Computed values

Crystal; Space group; Case; Functional; Specific surface energy [J/m²]
Ac4Si3; I-43d; (321) face; DFT-r2SCAN; 0.91
nitrogen trifluoride (NF3); P2_13; (111) face; r2SCAN+rVV10; 0.07
Al3Ge10P3; Pmm2; (120) face; r2SCAN+rVV10; 1.32
Ba2PtIn2BiAs2; P3m1; (10-11) face; r2SCAN+rVV10; 0.73